Computed values

Formula, Space group, System, Functional, Remark, Result
Cs2S8O25, "P-1, #2", -, r2SCAN+rVV10, -, enthalpy of formation -1.39 eV per atom
Hf4Pb2C3, "R-3m, #166", -, r²SCAN, -, magnetization M 0.00 μB/atom
Nd3Cu2GeTaTe4S3O28, "P1, #1", -, r2SCAN+U, 4f levels left out, calculated min. direct gap 2.46 eV
L10 PtHg, -, (201) face, r²SCAN, -, γ_surf 0.90 J m⁻²